formula  space group  system  theory  calculated band gap [eV]
SrMnGe  P4/nmm  (100) surface, 4.0 Å film  r2SCAN meta-GGA  0.00
CHf₆N  P312  -  rMS-RPBEl  0.00
ordered Hf₀.₅Ti₁.₅BiP(112̄0) surface  P3m1  3.7 Å film  DFT (PBEsol)  0.00
Hf₂Se₆Sn  C2/m  2D form, 1 layer  optB88-vdW  0.42
Mn₂SiW  Cmmm  -  HSE06 hybrid DFT  0.00
AsBaFHg(100) surface  P4/nmm  6.7 Å film  HSE06 hybrid DFT  0.67
Au3Cu7  C2/m  (100) surface, 6.6 Å film  DFT (PBEsol)  0.00
As₄Nb₃Te₄V  C2  -  HSE06 hybrid DFT  0.00
SiSrZn(112̄0) surface  P6₃/mmc  8.5 Å film  DFT-LDA  0.41
ordered Sn₂Ge₀.₅Si₀.₅C  Pm  -  HSE06 hybrid DFT  0.00
Pd₂Pt₇(0001) surface  P3̄1m  6.8 Å film  HISS  0.00
Ag₄Pt₅  I4/mmm  -  r2SCAN meta-GGA  0.00